Simulation summary

With r2SCAN+rVV10, we obtain for PtSe4V (C2/m) a mean distance from the V site to its 6 nearest neighbours of 2.522 Å.
With r2SCAN, we obtain for C6H8O4 (P1) (pressurized to 3 GPa) (remark: doubtful: the cell's symmetry or starting geometry may have kept it from a lower structure) a hole mass (harmonic mean over directions) of 4.088 m_e.
Calculations on BrI (Cmcm) (initial space group Cmcm) with rev-vdW-DF2 (remark: doubtful) yield a lattice constant a of 7.042 Å and a lattice constant b of 4.772 Å.
With HSE06, we obtain for MnN2Se2 (P-3m1) a theoretical band gap of 0.00 eV.